DFT results

[r2SCAN on HSE06 geometries] o-hafnium(IV) oxide in Pca2_1, W substitutional on Hf, charge 0, spin 1, about C1 symmetry, nucleus: Hf with 7 O at 2.04 to 2.24 Å, 3.43 Å from the atom with the most spin (remark: the electron may be partly the host's own): local spin population from Voronoi analysis = 0.005 electrons
[r2SCAN on HSE06 geometries] diamond cubic Si in Fd-3m, Se on Si's site next to Te on Si's site, charge +1, spin 1/2, about C3v symmetry, nucleus: Si with 4 Si at 2.35 to 2.36 Å, 3.87 Å from the atom with the most spin, mean of 3 alike (remark: probably depends on the cell's size; sensitive to the k-mesh): local spin population from Voronoi analysis = 0.010 electrons
[PBEsol on HSE06 geometries] 4H-carborundum in P6_3mc, pair made of a C interstitial and a Mg substitutional on Si, 4H polytype, charge -1, spin 1/2, on the quasi-cubic site of Si, about Cs symmetry, nucleus: Si with 4 C at 1.78 to 1.87 Å, 1.78 Å from the atom with the most spin, mean of 2 alike: local spin population from Voronoi analysis = 0.049 electrons
[r2SCAN on HSE06 geometries] monoclinic zirconium(IV) oxide in P2_1/c, Mn substitutional on Zr, charge 0, spin 3/2, about C1 symmetry, nucleus: Zr with 7 O at 2.06 to 2.28 Å, 3.3 Å from the atom with the most spin: local spin population from Voronoi analysis = 0.006 electrons